{"compound": "ordered YSn₁.₅Si₀.₅", "space_group": "No. 20", "method": "HSE06", "theoretical bandgap [eV]": 0.0}
{"compound": "MgNi₂Al", "space_group": "No. 225", "system": "neutral antisite Ni on the Al sublattice (Ni_Al), pure-element reservoirs, 32-atom supercell", "method": "r2SCAN", "energy of formation [eV]": 1.8}